Calculated properties

1. NiCp2 adsorbed on Ni/Si-terminated NiSi(111) precovered with 2.6 N(CH3)2 per nm², 1.54 nm² cell: rev-vdW-DF2 shortest bond from adsorbate C to surface Si 1.97 Å, longest Ni-C bond length within the adsorbate 2.16 Å, longest C-C bond length within the adsorbate 1.55 Å